Simulation summary

Q: What does ωB97X-D3(BJ) give for the transition state of the gas-phase ligand exchange Rh(MeCp)(chd) + AlH3 → RhH(chd) + AlH2(MeCp) (singlet path, step 1 of 2; chd: 1,3-cyclohexadiene)?
A: The separation of the aluminum and carbon atoms between which the reaction forms a bond is 2.24 Å and the Al-C Mayer bond order (bond formed by the reaction) is 0.50.

Q: What does ωB97X-D3(BJ) give for the reactant complex of the gas-phase ligand exchange Ru(C2H5)Cp(CO)2 + Al(CH3)3 → Ru(CH3)Cp(CO)2 + Al(C2H5)(CH3)2 (singlet)?
A: The separation of the aluminum and carbon atoms between which the reaction forms a bond is 3.34 Å and the Al-C Mayer bond order (bond formed by the reaction) is 0.03.

Q: What does ωB97X-D3(BJ) give for the product complex of the gas-phase ligand exchange InCp + Al(CH3)3 → In(CH3) + Al(CH3)2Cp (singlet spin state)?
A: The separation of the aluminum and carbon atoms between which the reaction forms a bond is 2.08 Å and the Al-C Mayer bond order (bond formed by the reaction) is 1.15.

Task: estimate the ωB97X-D3(BJ) result for an intermediate of the gas-phase ligand exchange Ir(EtCp)(chd) + AlH3 → IrH(chd) + AlH2(EtCp) (singlet, with both the old and the new bonds; chd: 1,3-cyclohexadiene).
Answer: separation of the aluminum and carbon atoms between which the reaction forms a bond 2.00 Å and Al-C Mayer bond order (bond formed by the reaction) 1.12

Q: What does ωB97X-D3(BJ) give for the product complex of the gas-phase ligand exchange Rh(cod)Cp + AlH3 → RhH(cod) + AlH2Cp (singlet; cod: 1,5-cyclooctadiene)?
A: The separation of the aluminum and carbon atoms between which the reaction forms a bond is 2.10 Å and the Al-C Mayer bond order (bond formed by the reaction) is 1.36.

Task: estimate the r2SCAN meta-GGA result for the substitutional-interstitial Al-C pair (Al on the Mo site) in cubic Mo (space group Im-3m, cubic) (supercell, N_sites = 108).
Answer: d(Al–C) in the lowest-energy structure found 1.90 Å

Task: estimate the ωB97X-D3(BJ) result for the transition state for formation of Al(C2H5)2(SiH3) and C2H6 from Al(C2H5)3 and SiH4 by homogeneous vapor-phase silylation (S = 0 pathway).
Answer: breaking Al–C bond length 2.12 Å, MBO of the breaking Al–C bond 0.65, breaking H–Si bond length 1.87 Å, MBO of the breaking H–Si bond 0.39, incipient Al–Si bond distance 2.63 Å and Mayer bond order of the forming Al-Si bond 0.45

Task: estimate the ωB97X-D3(BJ) result for the AlH(CH3)2 + SiH2I2 → AlH(CH3)I + SiH2ICH3 TS (ligand exchange, gas phase) (S = 0 pathway).
Answer: breaking Al–C bond length 2.11 Å, MBO of the breaking Al–C bond 0.55, breaking Si–I bond length 2.66 Å, MBO of the breaking Si–I bond 0.72, incipient Al–I bond distance 2.60 Å and Mayer bond order of the forming Al-I bond 0.65

Task: estimate the ωB97X-D3(BJ) result for gaseous AlMe2(AsH3)⁻ (singlet, anion of: (arsine)dimethylaluminium).
Answer: centre-to-ligand Al–C distance 2.048 Å, aluminum–arsenic distance 2.722 Å, minimum bond angle θ(As–Al–C) 97 deg, largest arsenic–aluminum–carbon bond angle 98 deg and carbon–aluminum–carbon angle 101 deg

Task: estimate the ωB97X-D3(BJ) result for the reactant-side complex (gas-phase ligand exchange, Al(CH3)2Cl + AlH(CH3)2 → AlH(CH3)Cl + Al(CH3)3) (singlet spin state).
Answer: aluminum–carbon distance for the bond that the reaction cleaves 1.94 Å, Mayer bond order of the Al–C bond broken in the reaction 1.12, aluminum–hydrogen distance for the bond that the reaction cleaves 1.72 Å, Mayer bond order of the Al–H bond broken in the reaction 0.47, separation of the aluminum and hydrogen atoms between which the reaction forms a bond 1.72 Å and Al-H Mayer bond order (bond formed by the reaction) 0.47

Q: What does ωB97X-D3(BJ) give for the silylation channel of the gas-phase Al(C2H5)3 + SiH4 reaction leading to Al(C2H5)2(SiH3) + C2H6?
A: The reacting Al-C bond length in reactant 1 is 1.96 Å, the Mayer bond order of the reacting Al-C bond in the first reactant is 1.03, the Hirshfeld charge q_Al in reactant 1 is 0.57 e, the bond distance d(H–Si) (reactant 2, reacting bond) is 1.48 Å and the H-Si Mayer BO (reacting bond, reactant 2) is 0.96.

Task: estimate the ωB97X-D3(BJ) result for gaseous Al(CH2Ph)Cl2⁺ (doublet, cation of: (benzyl)dichloroaluminium).
Answer: centre-to-ligand Al–C distance 2.050 Å, centre-to-ligand Al–Cl distance 2.046 Å, C-Al-Cl bond angle 115 deg and chlorine–aluminum–chlorine angle 131 deg

Task: estimate the ωB97X-D3(BJ) result for the reactant complex of the gas-phase reaction Al(CH3)3 + Si(O)(OSiH3)2 → Al(OSi(CH3)(OSiH3)2)(CH3)2 (singlet; second reactant: a molecular model of a silanone, which is an Si=O; surface modeled: silica).
Answer: aluminum–carbon distance for the bond that the reaction cleaves 1.97 Å, Mayer bond order of the Al–C bond broken in the reaction 1.01, separation of the aluminum and oxygen atoms between which the reaction forms a bond 4.65 Å, Al-O Mayer bond order (bond formed by the reaction) 0.00, separation of the silicon and carbon atoms between which the reaction forms a bond 2.86 Å and Si-C Mayer bond order (bond formed by the reaction) 0.12

Q: What does ωB97X-D3(BJ) give for the InH(CH3)2···AlH2(CH3) product complex formed by gas-phase ligand exchange between In(CH3)3 and AlH3 (singlet spin state)?
A: The separation of the aluminum and carbon atoms between which the reaction forms a bond is 1.95 Å and the Al-C Mayer bond order (bond formed by the reaction) is 1.09.

Task: estimate the ωB97X-D3(BJ) result for the pre-reactive complex for Al(CH3)3 + Si(OH)(NH2)3 → Al(OSi(NH2)3)(CH3)2 + CH4 (gas phase) (singlet; second reactant: a molecular model of a silanol on nitride; surface modeled: silicon nitride).
Answer: aluminum–carbon distance for the bond that the reaction cleaves 1.99 Å, Mayer bond order of the Al–C bond broken in the reaction 1.00, hydrogen–oxygen distance for the bond that the reaction cleaves 0.97 Å, Mayer bond order of the H–O bond broken in the reaction 0.91, separation of the aluminum and oxygen atoms between which the reaction forms a bond 3.68 Å and Al-O Mayer bond order (bond formed by the reaction) 0.00

Q: What does ωB97X-D3(BJ) give for an intermediate of the gas-phase ligand exchange Ir(MeCp)(cod) + AlH3 → IrH(cod) + AlH2(MeCp) (singlet, with both the old and the new bonds; cod: 1,5-cyclooctadiene)?
A: The separation of the aluminum and carbon atoms between which the reaction forms a bond is 1.98 Å and the Al-C Mayer bond order (bond formed by the reaction) is 1.18.